orthorhombic Bi2HgIrO8 (Cmmm) by hybrid DFT (HSE06) -> calculated band gap 0.00 eV